1. HfTi3C4 (Cmmm): PBEsol E_f -0.91 eV per atom
2. MgVO3 (Cmcm), -2% uniaxial strain along [001]: rSCAN largest atomic spin magnetic moment 1.013 Bohr magnetons
3. wurtzite ZnSe (P63mc), at 2 GPa: PBE0 calculated bandgap energy 3.12 eV [observed: ZnSe (wurtzite, P63mc) at ambient pressure: band gap = 2.8 eV (300 K, direct)]
4. Hg3Se2Te (C2): r²SCAN E_f -0.22 eV per atom
5. L12 VPd3, +0.8% biaxial strain in the (111) plane: PBEsol (remark: not the ground state) N(E) within ~0.2 eV of E_F 1.159 states/eV per atom, ⟨v_F⟩ 2.199 10⁵ m/s, spin polarization near E_F 89.59 %, largest atomic spin magnetic moment 1.331 Bohr magnetons, E_strain 2.356 meV/atom, direction-averaged in-plane stress σ_ip (positive for tension) 3.219 GPa
6. La3Cd2 (I4/mmm): MS0 volume per atom 30.8 A^3/atom
7. Sr6CuN (C2/m): r2SCAN+D3(BJ) volume per atom 38.4 A^3/atom
8. Cd2GeSiSb4 (I-4): LDA (remark: doubtful: it includes the strain energy of another functional's geometry) E_f 0.08 eV per atom